hydroxylated monoclinic HfO2(-111), with 2.3 terminal OH and 2.3 bridging OH per nm², reaction C4H9S* + H* → BuSH at a full inhibitor layer of butanethiol (bound by BuSH + OH* → C4H9S* + H2O; 3.8 per nm²), 1.31 nm² cell / transition-state theory on ωB97M-V//r2SCAN+rVV10 (remark: r2SCAN+rVV10 missed its lab check on layers' densities and losses) / Arrhenius activation energy for product desorption into the gas phase at 250 °C: 1.29 eV / common logarithm of k$_{des}$ in s⁻¹ for the volatile product at 250 °C: 5.6
methylated amorphous SiO$_{2}$ with 2.8 Si-CH$_{3}$/nm² and 1.4 OH/nm² (model of SiOCH), reaction O-H* + Ru(acac)2(CO)2 → O-Ru(acac)(CO)2* + Hacac (Ru(acac)2(CO)2 = bis(acetylacetonato)dicarbonylruthenium) at a full inhibitor layer of acetic acid (bound by AcOH + OH* → C2H3O2* + H2O; 0.7 per nm²), 1.45 nm² cell, gas at 10 Pa / transition-state theory on ωB97M-V//r2SCAN+rVV10 (remark: not checked against measurements; one patch of a glass that a learned potential made; the slab may have a lower form; with estimated vibrations) / Arrhenius activation energy for product desorption into the gas phase at 250 °C: 0.94 eV / common logarithm of k$_{des}$ in s⁻¹ for the volatile product at 250 °C: 9.8